First-principles data

1. (101) CaY2Zn2 surface in P4/mbm, thickness t = 11.8 Å: r²SCAN surface energy 1.0 J/m²
2. Ti4SnTe8 in F-43m, (001) surface, 5.6 Å film: r²SCAN (remark: doubtful) surface energy 0.2 J/m²
3. (001) HfPt2 surface in I4/mmm, thickness t = 13.0 Å: r²SCAN surface energy 1.8 J/m²
4. (0001) Mo4Ti surface in R-3m, thickness t = 18.1 Å: EAM (force field) surface energy 2.8 J/m²